DFT results

## strontium magnesium gold silicide SrMgAuSi2 (space group F222)
PBEsol results
average volume per atom: 20.0 Å³/atom

## Ca2AgO6I (space group R3)
MACE-MPA-0+D3(BJ) (machine-learned potential) results
formation enthalpy: -1.76 eV per atom

## ordered Cs0.5Rb1.5Se (space group P-4m2)
r2SCAN results
remark: without LO-TO splitting
ω_max(Γ): 108 1/cm

## CaAu2In intermetallic (space group P4/mmm)
r2SCAN results
in-plane ρλ product: 12.18 10⁻¹⁶ Ω m²
ρ × λ parallel to the c axis: 8.590 10⁻¹⁶ Ω m²